monoclinic ordered Sn1.25Si0.75GeC [Cm, No. 8] / PET-MAD-S 1.6 (machine-learned potential) / longitudinal wave velocity of the polycrystalline aggregate 5.436 km/s / transverse sound velocity v_t of the polycrystalline aggregate 3.094 km/s / Debye temperature from elastic wave velocities 383.8 K
monoclinic Fe5 Pd1 [P2/m, No. 10] / GGA-PBEsol / longitudinal wave velocity of the polycrystalline aggregate 5.821 km/s / transverse sound velocity v_t of the polycrystalline aggregate 2.940 km/s / Debye temperature from elastic wave velocities 429.1 K
monoclinic Cr3 Rh7 [C2/m, No. 12] / GGA-PBEsol (remark: not the ground state) / longitudinal wave velocity of the polycrystalline aggregate 6.507 km/s / transverse sound velocity v_t of the polycrystalline aggregate 3.811 km/s / Debye temperature from elastic wave velocities 535.1 K
triclinic ordered In0.25Al0.5Ga0.25P0.5Sb0.5 [P1, No. 1] / PET-OMAD-S (machine-learned potential) / longitudinal wave velocity of the polycrystalline aggregate 4.785 km/s / transverse sound velocity v_t of the polycrystalline aggregate 2.633 km/s / Debye temperature from elastic wave velocities 297.4 K